First-principles data

Compound; Symmetry; Case; Theory; Remark; Result
Hf2SnS4Se2; Cm; -; r2SCAN+D3(BJ); -; "length of lattice vector a 13.76 Å; b-axis lattice constant 3.672 Å; lattice parameter c 8.793 Å"
HfNiCuIn; F-43m; -; DFT-r2SCAN; -; length of lattice vector a 6.279 Å
Ta2Ru3Si2; R3m; substitutional palladium on the ruthenium site (site 1 of 3), 1 in 12; DFT-r2SCAN; -; "length of lattice vector a 4.230 Å; lattice parameter c 20.84 Å; average of the 11 shortest interatomic distances from the doping site 2.752 Å; change in cell volume per atom 0.557 %"
MoCu; P4/mmm; substitutional tungsten on the molybdenum site, 1 in 16; DFT-r2SCAN; -; "length of lattice vector a 2.563 Å; lattice parameter c 4.129 Å; average of the 12 shortest interatomic distances from the doping site 2.685 Å; change in cell volume per atom 0.097 %"
MoCo5; P-62m; -; DFT-r2SCAN; doubtful; "length of lattice vector a 4.374 Å; lattice parameter c 4.100 Å"
Hf3ZrS2Se6; P1; -; r2SCAN+D3(BJ); -; "length of lattice vector a 6.149 Å; b-axis lattice constant 7.457 Å; lattice parameter c 7.458 Å"
Mn3Fe4Pd3Ni4; P4mm; substitutional copper on the nickel site (site 4 of 4), 25% Cu; DFT-PBEsol; -; "length of lattice vector a 2.660 Å; lattice parameter c 24.43 Å; average of the 12 shortest interatomic distances from the doping site 2.568 Å; change in cell volume per atom 0.632 %"
Ti4AlCN2; P63/mmc; substitutional lead on the aluminum site, 25% Pb; DFT-r2SCAN; -; "length of lattice vector a 3.024 Å; lattice parameter c 23.57 Å; average of the 12 shortest interatomic distances from the doping site 3.005 Å; change in cell volume per atom 1.839 %"
In2Ga5P3Sb4; P1; substitutional silicon on the gallium site (site 3 of 5), 1 in 15; DFT-r2SCAN; -; "length of lattice vector a 4.231 Å; b-axis lattice constant 4.246 Å; lattice parameter c 24.26 Å; average of the 4 shortest interatomic distances from the doping site 2.609 Å; change in cell volume per atom 0.452 %"
ZrV2SnSe8; P2/m; substitutional hafnium on the vanadium site (site 1 of 2), 1 in 4; rVV10; -; "length of lattice vector a 6.608 Å; b-axis lattice constant 3.719 Å; lattice parameter c 12.00 Å; average of the 6 shortest interatomic distances from the doping site 2.700 Å; change in cell volume per atom 2.361 %"
TaCuAl2; P4/mmm; -; DFT-r2SCAN; -; "length of lattice vector a 3.940 Å; lattice parameter c 3.780 Å"
Sc6PTe3Se2; C2/m; -; DFT-r2SCAN; -; "length of lattice vector a 6.878 Å; b-axis lattice constant 11.93 Å; lattice parameter c 7.002 Å"